DFT results

crystal  space group  system  theory  remark  workfunction [eV]
Ag1 Cu5(110) surface  P4/mmm, no. 123  7.5 Å film  HSE  -  4.29
Co1 Pt1 W1(010) surface  Imm2, no. 44  9.2 Å film  HSE  doubtful  4.91
I6 Rb2 Ru1(111) surface  Fm-3m, no. 225  19.1 Å film  WC  -  5.24
Co1 Fe2 Mn3(010) surface  Cmm2, no. 35  3.9 Å film  r²SCAN  -  4.31
Bi1 In1 Sn3(001) surface  P2_1/m, no. 11  8.7 Å film  HSE12s+SOC  -  4.20
Fe2 Ni3 Pt2(001) surface  I4/mmm, no. 139  12.4 Å film  BEEF-vdW  -  4.67
Al2 Ir1 Ti1(100) surface  I-4m2, no. 119  11.7 Å film  MS-B86bl  -  4.28
Cr5 Mo4(110) surface  I4/mmm, no. 139  6.3 Å film  LDA  -  4.67
Ge2 Pd1 Pt5 Si1(010) surface  Amm2, no. 38  5.7 Å film  GGA-PBEsol  -  5.11
Ga3 Hf3 Zn1(001) surface  C2/m, no. 12  12.3 Å film  HSE  -  4.22
Ga3 Mg2 Pd1(10-10) surface  P6_3/mmc, no. 194  9.0 Å film  GGA-PBEsol  -  3.90
TaNiGa  -  (110) film, about 12 Å thick  HISS+SOC  -  4.43
Pt5Ag6  -  (100) film, about 9 Å thick ({211} on the underlying cubic axes), with Ni for the outermost Pt  r²SCAN  doubtful  4.46
Ag1 Cl6 Cu1 Tl2(100) surface  I4/mmm, no. 139  10.3 Å film  r²SCAN  -  6.60
Sn2Se3  R-3m  sheet, 2 layers  r²SCAN  -  5.03
Mn1 S2  -  substitutional Fe impurity at the Mn site (FeMn) in a sheet, 25% Fe  r²SCAN  -  5.94
MgZrRhIn  F-43m  (110) surface, 4.6 Å film  LDA+SOC  -  3.99
CoCu2Al4  -  (100) film, about 12 Å thick (on the ordered crystal's own axes)  GGA-PBEsol  -  4.19
Ce1 H2 O6 P2  -  substitutional Ta impurity at the Ce site (TaCe) in a sheet, 1 in 4  GGA-PBEsol  -  4.62
Au3 V1(0001) surface  P6_3/mmc, no. 194  6.9 Å film  MS-PBEl  not the ground state  4.64
Hf6Fe5Ni  Immm  (001) surface, 6.6 Å film  GGA-PBEsol  -  4.34
Au13Cu2  P-1  (110) surface, 7.9 Å film  GGA-PBEsol  -  5.06
Mg2 Rh2 Sr1(100) surface  P4/mbm, no. 127  7.8 Å film  rMGGAC  -  3.69
N4 Nb1 Zr4(100) surface  I4/m, no. 87  7.1 Å film  HSEsol  -  2.39